Calculated properties

## hydroxylated rutile SnO2(110), with 4.7 terminal OH and 4.7 bridging OH per nm², after replacing 0.8 OH per nm² by F, simulation cell with a 1.29 nm² cross-section parallel to the surface
r²SCAN+rVV10 results
remark: sensitive to the slab's thickness
highest occupied state of the slab's upper half relative to the vacuum level: -7.64 eV
LUMO level of the upper half of the slab relative to vacuum: -5.38 eV

## silicon (110) surface, fully hydrogen-terminated with one H per top Si atom, after adsorbing 0.8 HCl per nm², simulation cell with a 1.25 nm² cross-section parallel to the surface
r²SCAN+rVV10 results
remark: a rebuilt layer, which a real surface needn't reach; this method missed its lab check on level shifts
highest occupied state of the slab's upper half relative to the vacuum level: -5.05 eV
LUMO level of the upper half of the slab relative to vacuum: -3.79 eV

## restructured amorphous SiO₂ surface bearing free OH groups following uptake of 2.8 HCl per nm², simulation cell with a 1.45 nm² cross-section parallel to the surface
r²SCAN+rVV10 results
remark: a rebuilt layer, which a real surface needn't reach; one patch of a glass that a learned potential made
highest occupied state of the slab's upper half relative to the vacuum level: -8.35 eV
LUMO level of the upper half of the slab relative to vacuum: -2.29 eV

## HCl-treated ZnO(10-10) (wurtzite, bare before treatment, 8.9 molecules adsorbed per nm²), simulation cell with a 1.34 nm² cross-section parallel to the surface
HSE06//r²SCAN+rVV10 results
remark: a rebuilt layer, which a real surface needn't reach
highest occupied state of the slab's upper half relative to the vacuum level: -8.69 eV
LUMO level of the upper half of the slab relative to vacuum: -5.59 eV